Simulation summary

## HfTi$_2$Sn [Cmcm, No. 63]
r2SCAN, from the Fermi surface results
directionally averaged Drude plasma energy: 1.55 eV